{"compound": "hafnium tin sulfide (HfSn3S8)", "space_group": "Pm, no. 6", "system": "point defect V_Sn⁰ (site 1 of 3), supercell of 24 atoms", "method": "r2SCAN", "remark": "doubtful", "total magnetization of the cell [Bohr magnetons]": 0.117, "maximum site-projected spin moment [Bohr magnetons]": 0.023}
{"compound": "Sn2S3Se", "space_group": "P3m1", "system": "As substituting for S (site 4 of 6), 1 in 18", "method": "r2SCAN", "total magnetization of the cell [Bohr magnetons]": 1, "maximum site-projected spin moment [Bohr magnetons]": 0.296}
{"compound": "CuI", "space_group": "P-3m1", "system": "Te substituting for I, 1 in 18", "method": "B3LYP", "total magnetization of the cell [Bohr magnetons]": 1, "maximum site-projected spin moment [Bohr magnetons]": 0.276}
{"compound": "Pb3Hf2SnO9", "space_group": "P3m1", "system": "N substituting for O (site 2 of 3), 1 in 18", "method": "BLYP", "total magnetization of the cell [Bohr magnetons]": 1.001, "maximum site-projected spin moment [Bohr magnetons]": 0.490}
{"compound": "AsOF", "space_group": "P21/c", "system": "Mg substituting for As, 1 in 8", "method": "r2SCAN+D3(BJ)", "total magnetization of the cell [Bohr magnetons]": 1, "maximum site-projected spin moment [Bohr magnetons]": 0.197}
{"compound": "Ni3Cu3Al2", "space_group": "P3m1", "system": "Pd substituting for Ni (next to 12 Ni), 8.33% Pd", "method": "PBEsol", "remark": "doubtful: the k-mesh, or the interpolation on it, may be too coarse", "total magnetization of the cell [Bohr magnetons]": 3.753}
{"compound": "potassium europium palladium oxide (KEuPdO3)", "space_group": "C2/m, no. 12", "system": "point defect Hf_Eu, on 1 of 6 sublattice sites", "method": "r2SCAN", "total magnetization of the cell [Bohr magnetons]": 31, "maximum site-projected spin moment [Bohr magnetons]": 6.217}
{"compound": "BiTeO4", "space_group": "C2, no. 5", "system": "point defect Ge_Bi (site 3 of 3), on 1 of 4 sublattice sites", "method": "rMS-RPBEl", "total magnetization of the cell [Bohr magnetons]": 0.999, "maximum site-projected spin moment [Bohr magnetons]": 0.190}
{"compound": "gallium aluminum nitride (GaAl4N5)", "space_group": "I4/m, no. 87", "system": "point defect Pb_Ga, on 1 of 4 sublattice sites", "method": "mTASK", "total magnetization of the cell [Bohr magnetons]": 1, "maximum site-projected spin moment [Bohr magnetons]": 0.300}
{"compound": "yttrium scandium nitride (Y3Sc5N8)", "space_group": "C2/m, no. 12", "system": "point defect V_Sc⁰ (site 1 of 3), supercell of 32 atoms", "method": "r2SCAN+D3(BJ)-ATM", "remark": "doubtful: the moment doesn't fit the electron count, so bands are partly filled on this k-mesh", "total magnetization of the cell [Bohr magnetons]": 2.8, "maximum site-projected spin moment [Bohr magnetons]": 0.465}
{"compound": "trigonal Cs3Sb2Cl9", "space_group": "P-3m1, no. 164", "system": "point defect Hg_Sb, on 1 of 4 sublattice sites", "method": "PBEsol", "remark": "doubtful", "total magnetization of the cell [Bohr magnetons]": 0.330, "maximum site-projected spin moment [Bohr magnetons]": 0.048}
{"compound": "Ni2SiO4", "space_group": "Fd-3m", "system": "As substituting for Si, 1 in 8", "method": "r2SCAN+rVV10", "total magnetization of the cell [Bohr magnetons]": 31, "maximum site-projected spin moment [Bohr magnetons]": 1.682}
{"compound": "UB2O6", "system": "point defect Be_B in a sheet, on 1 of 6 sublattice sites", "method": "LDA+U", "total magnetization of the cell [Bohr magnetons]": 1, "maximum site-projected spin moment [Bohr magnetons]": 0.236}
{"compound": "cubic perovskite SrFeO3", "system": "point defect Rh_Sr, on 1 of 7 sublattice sites", "method": "HSEsol", "total magnetization of the cell [Bohr magnetons]": 29, "maximum site-projected spin moment [Bohr magnetons]": 3.734}
{"compound": "tungsten vanadium tin sulfide (W2VSnS8)", "space_group": "Imm2, no. 44", "system": "neutral vanadium on the tungsten site, supercell of 24 atoms", "method": "HSE06", "total magnetization of the cell [Bohr magnetons]": 3.272, "maximum site-projected spin moment [Bohr magnetons]": 1.444}
{"compound": "NbMo3Se4Te4", "space_group": "P3m1, no. 156", "system": "point defect Cr_Mo (next to 6 Se), on 1 of 9 sublattice sites", "method": "LDA", "remark": "doubtful: a missing or small moment may come from starting with too little spin, or none", "total magnetization of the cell [Bohr magnetons]": 0.038}